monoclinic Cs<sub>2</sub>AcLaTeS<sub>3</sub> (space group Pm), at the lattice parameters of Cs<sub>2</sub>AcLaSeS<sub>3</sub> | DFT (r2SCAN) (remark: without LO-TO splitting) | top zone-centre optical mode 238 1/cm